Compound & Space group & Functional & Calculated energy gap [eV] \\
\hline
CsZnSb2 & P21/c & HSE06 & 1.33 \\
TlLaCd3Se5 & R3m & DD-r2SCANH with spin-orbit coupling & 1.91 \\
Li3PH(BH4) & Cm & G0W0 with spin-orbit coupling & 3.96 \\
Cs2AgPdCl5 & P4/mmm & HSE06 & 1.68 \\